When the (010) surface of CrCo2 [Cmcm] (6.4 Å film) is calculated with PBEsol, the mean distance to the closest neighbouring atom is 2.396 Å, the separation of the film's two opposite outermost atomic planes is 4.886 Å and the closest atom–atom distance is 2.395 Å. When CaAgNi4 [I-4m2] is calculated with r2SCAN, the lattice parameter a is 4.888 Å, the unit-cell edge length c is 6.915 Å, the D_calc is 7.692 g/cm3, the mean distance to the closest neighbouring atom is 2.579 Å and the average bond length from Ni to its 6 closest atoms is 2.444 Å. When Sr3CaIr2Rh6 [R3m] is calculated with PET-OMAD-S (machine-learned potential), the Hill-averaged shear modulus GH is 48.44 GPa, the Hill-averaged Young's modulus is 129.5 GPa, the largest normal-mode wavenumber at the simulation cell's Brillouin-zone center is 236.0 cm⁻¹, the alloy formation enthalpy from the R-3m parent compounds Ca2IrRh3 and Sr2IrRh3 is 4.583 meV atom⁻¹, the Hill-averaged Poisson ratio is 0.337 and the aggregate compressional wave velocity VP is 4.448 km/s. When the point defect Hg_Sb in CrSbSe3 [Pnma] (1 out of 8) is calculated with rev-vdW-DF2 (remark: doubtful: it includes the strain energy of another functional's geometry), the energy of substitution is 1.1 eV. When a neutral Pt-on-Hf antisite in HfPt5Al [P4/mmm] (28-atom cell) is calculated with r2SCAN, the density of states within about 0.4 eV of the Fermi energy is 0.514 states/eV per atom. When ZrTa7Co2Ni2 [Cmm2] is calculated with MACE-MPA-0 (machine-learned potential), the polycrystalline transverse sound velocity is 2.113 km/s and the θD^el is 281.6 K. We ran r2SCAN on the (11-20) face of Hf4InC2Sb [P-6m2] (6.7 Å thick layer) and found that its density of states within about 0.2 eV of the Fermi energy is 0.497 states/eV per atom. When the (010) face of Hf2Co4Ga3 [C2/m] (6.4 Å thick layer) is calculated with PET-OMat-S (machine-learned potential), the surface energy σ is 1.5 J/m^2. We ran HSE06 on the point defect In_Ga^× in Ba3In3Ga2 [P63/mmc] (32-atom supercell, referenced to the pure elements) (remark: doubtful: it includes the strain energy of another functional's geometry) and found that its E_f is -0.1 eV. When the point defect In_Al in LaGaAl [P63/mmc] (1 out of 8) is calculated with r2SCAN+SOC (remark: doubtful: it includes the strain energy of another functional's geometry), the energy of substitution is 0.0 eV. When CoNi3Pt4Se16 [P1] is calculated with r2SCAN+rVV10, the average volume per atom is 19 Å3/atom. We ran r2SCAN+SOC on the (10-10) surface of LaIr2PdAl4 [R-3m] (4.9 Å film) and found that its work function is 3.8 eV. When the (100) face of HfCo2Ga5 [I4/mmm] (3.9 Å thick layer) is calculated with PBEsol, the net magnetization is 0.2 Bohr magnetons per atom. When Ag substituting for W in wolframite-type MgWO4 [P2/c] (1 in 4) is calculated with mBJ, the total magnetic moment per cell is 1 μ_B and the maximum site-projected spin moment is 0.699 μ_B. We ran MS1 on the (100) face of BaAgVTe3 [P21/m] (7.8 Å thick layer) and found that its net magnetization is 0.3 Bohr magnetons per atom. When Rh substituting for Cu in CuCNS [P63mc] (25% Rh) is calculated with r2SCAN (remark: doubtful), the total magnetic moment per cell is 0.406 μ_B and the maximum site-projected spin moment is 0.296 μ_B.